Computed values

Q: What does r²SCAN give for Mg2AgZn16 (space group R3m)?
A: The elastic shear modulus is 23.1 GPa, the Young's modulus E is 63.4 GPa, the Poisson's ratio is 0.38, the ρ is 6.84 g cm⁻³, the modulus of hydrostatic compression is 84.6 GPa and the universal elastic anisotropy index is 0.81.

Q: What does r2SCAN shifted to the HSE06 gap give for scandium(III) hydroxide (space group R-3)?
A: The n(0) is 1.70, the electronic contribution to the dielectric constant is 2.88, the refractive index at 589 nm is 1.72, the optical birefringence (λ → ∞) is 0.006, the birefringence (λ = 589 nm) is 0.006 and the Abbe number (ν<sub>d</sub>) is 54.